DFT-r2SCAN run on trigonal MoNb4Si3C8 (#156), biaxial ε_∥ = -0.8%, (0001) plane finished: D(E) averaged from about 0.4 eV below to about 0.4 eV above E_F = 0.436 states/eV per atom, E_strained − E_unstrained = 2.057 meV atom⁻¹, average in-plane stress (σ_xx + σ_yy)/2 (tensile > 0) = -3.106 GPa
r2SCAN+rVV10 run on monoclinic NbTa4CrSi6 (#10) finished: D(E) averaged from about 0.4 eV below to about 0.4 eV above E_F = 0.511 states/eV per atom, DOS spin polarization near E_F = 1.49 %, largest local spin magnetic moment μ_spin = 2.842 μB
DFT-r2SCAN run on monoclinic Pt5Ti3 (#10) finished: D(E) averaged from about 0.4 eV below to about 0.4 eV above E_F = 0.752 states/eV per atom, largest local spin magnetic moment μ_spin = 0.589 μB
r2SCAN-L run on cubic AlFe4Co8Si3 (#221) finished: D(E) averaged from about 0.4 eV below to about 0.4 eV above E_F = 0.662 states/eV per atom, DOS spin polarization near E_F = -47.25 %, largest local spin magnetic moment μ_spin = 2.914 μB
DFT-HSE06 run on monoclinic Cu5Fe3 (#10) finished: D(E) averaged from about 0.4 eV below to about 0.4 eV above E_F = 0.317 states/eV per atom, largest local spin magnetic moment μ_spin = 3.369 μB
DFT-r2SCAN run on orthorhombic Ni6Co2FeMn3 (#25), biaxial ε_∥ = -2%, (001) plane (remark: doubtful: it relaxed to a cell whose proportions differ from the given one's by over 8%) finished: D(E) averaged from about 0.4 eV below to about 0.4 eV above E_F = 0.603 states/eV per atom, DOS spin polarization near E_F = -49.37 %, largest local spin magnetic moment μ_spin = 3.585 μB, E_strained − E_unstrained = 11.27 meV atom⁻¹, average in-plane stress (σ_xx + σ_yy)/2 (tensile > 0) = -7.432 GPa
DFT-HSE06 run on VHf3S4Te4 (P3m1) finished: D(E) averaged from about 0.4 eV below to about 0.4 eV above E_F = 0.173 states/eV per atom, DOS spin polarization near E_F = 19.24 %, largest local spin magnetic moment μ_spin = 1.948 μB
BEEF-vdW run on CsUTiTe5 (Pmma) finished: D(E) averaged from about 0.4 eV below to about 0.4 eV above E_F = 0.714 states/eV per atom, DOS spin polarization near E_F = 51.76 %, largest local spin magnetic moment μ_spin = 1.987 μB
DFT-PBEsol run on tetragonal TlMoOF2 (#123), P4/mmm ordered phase finished: D(E) averaged from about 0.4 eV below to about 0.4 eV above E_F = 0.582 states/eV per atom, largest local spin magnetic moment μ_spin = 0.000 μB
HISS run on triclinic Sc4AsTeSe3 (#1), P1 ordered phase finished: D(E) averaged from about 0.4 eV below to about 0.4 eV above E_F = 0.271 states/eV per atom
DFT-r2SCAN run on tetragonal Al4PtNiIr4Mn2Zr4 (#121) finished: D(E) averaged from about 0.4 eV below to about 0.4 eV above E_F = 0.430 states/eV per atom
DFT-r2SCAN run on cubic Sc4GeTe3 (#221), ordered Immm structure with 50% unlike-atom pairs finished: D(E) averaged from about 0.4 eV below to about 0.4 eV above E_F = 0.476 states/eV per atom, ΔE relative to the Cmmm configuration = 75.56 meV atom⁻¹
HISS run on Hf3NbO8 (Cmmm) finished: D(E) averaged from about 0.4 eV below to about 0.4 eV above E_F = 0.210 states/eV per atom
rev-vdW-DF2 run on monoclinic PtSnTi2S8 (#10), biaxial ε_∥ = +1%, (001) plane finished: D(E) averaged from about 0.4 eV below to about 0.4 eV above E_F = 0.249 states/eV per atom, E_strained − E_unstrained = 1.523 meV atom⁻¹, average in-plane stress (σ_xx + σ_yy)/2 (tensile > 0) = 1.356 GPa
DFT (LDA) run on CoP2 (Pa-3) finished: D(E) averaged from about 0.4 eV below to about 0.4 eV above E_F = 0.735 states/eV per atom
optB88-vdW run on triclinic C4N5Se3 (#2), pressurized to 4.5 GPa finished: D(E) averaged from about 0.4 eV below to about 0.4 eV above E_F = 0.155 states/eV per atom
optPBE-vdW run on hexagonal Al3OsHf2 (#194) finished: D(E) averaged from about 0.4 eV below to about 0.4 eV above E_F = 0.654 states/eV per atom, isotropic shear modulus μ (Hill approximation) = 91.96 GPa, Young's modulus (Voigt–Reuss–Hill average) = 230.2 GPa, elastic stiffness constant C11 = 255.5 GPa, elastic stiffness constant C12 = 100.6 GPa, elastic stiffness constant C13 = 97.87 GPa
DFT-PBEsol run on orthorhombic Ni6CoFe5 (#71), using the Fe5CoPt6 cell parameters finished: D(E) averaged from about 0.4 eV below to about 0.4 eV above E_F = 0.984 states/eV per atom, DOS spin polarization near E_F = -63.49 %, largest local spin magnetic moment μ_spin = 2.983 μB
GFN1-xTB (tight binding) run on GeSi10C5 (P3m1), at 8 GPa finished: D(E) averaged from about 0.4 eV below to about 0.4 eV above E_F = 0.263 states/eV per atom
DFT-PBEsol run on V2RuIrRh8 (C2/m), +1.2% shear strain between [100] and [010] finished: D(E) averaged from about 0.4 eV below to about 0.4 eV above E_F = 0.924 states/eV per atom, E_strained − E_unstrained = 1.361 meV atom⁻¹, σ_shear = 2.737 GPa
optB88-vdW run on MoW3Te8 (Pm) finished: D(E) averaged from about 0.4 eV below to about 0.4 eV above E_F = 0.266 states/eV per atom
rSCAN run on tetragonal GaZr4B (#124), using the Ta4GaB cell parameters (remark: doubtful: the average over energy may be far from the value at the Fermi level itself, and can even change the other way) finished: D(E) averaged from about 0.4 eV below to about 0.4 eV above E_F = 0.788 states/eV per atom
vdW-DF-C09 run on hexagonal Al3NiCoIrZr3 (#189) finished: D(E) averaged from about 0.4 eV below to about 0.4 eV above E_F = 0.529 states/eV per atom
r2SCAN+rVV10 run on cubic SiTe2 (#205), uniaxial strain ε = +0.8% along [111] finished: D(E) averaged from about 0.4 eV below to about 0.4 eV above E_F = 0.556 states/eV per atom
DFT-PBEsol run on rhombohedral HgEu (#166) finished: D(E) averaged from about 0.4 eV below to about 0.4 eV above E_F = 3.368 states/eV per atom, DOS spin polarization near E_F = 80.24 %, isotropic shear modulus μ (Hill approximation) = 9.36 GPa, Young's modulus (Voigt–Reuss–Hill average) = 25.53 GPa, Γ-point frequency of the computational cell's topmost phonon branch = 102.4 cm⁻¹, largest local spin magnetic moment μ_spin = 6.928 μB
optB86b-vdW run on orthorhombic IrTa (#51) finished: D(E) averaged from about 0.4 eV below to about 0.4 eV above E_F = 0.773 states/eV per atom
DFT-r2SCAN run on BaAu2VSe4 (I222), spins alternating (001) planes finished: D(E) averaged from about 0.4 eV below to about 0.4 eV above E_F = 0.255 states/eV per atom, largest local spin magnetic moment μ_spin = 1.173 μB
vdW-DF-cx run on WFePt6 (P4/mmm) finished: D(E) averaged from about 0.4 eV below to about 0.4 eV above E_F = 0.927 states/eV per atom, largest local spin magnetic moment μ_spin = 3.185 μB
vdW-DF2 run on orthorhombic Ru6TaTi5 (#65) finished: D(E) averaged from about 0.4 eV below to about 0.4 eV above E_F = 0.570 states/eV per atom
DFT-r2SCAN run on WMo4Al3 (I4/mcm), on the lattice of WMo4Si3 finished: D(E) averaged from about 0.4 eV below to about 0.4 eV above E_F = 0.504 states/eV per atom
DFT-PBEsol run on monoclinic In8Ge3 (#12), biaxial ε_∥ = +3.6%, (001) plane (remark: doubtful) finished: D(E) averaged from about 0.4 eV below to about 0.4 eV above E_F = 0.453 states/eV per atom, E_strained − E_unstrained = 4.414 meV atom⁻¹
MS-PBEl run on Co3NiSe4S4 (C2/m) finished: D(E) averaged from about 0.4 eV below to about 0.4 eV above E_F = 0.479 states/eV per atom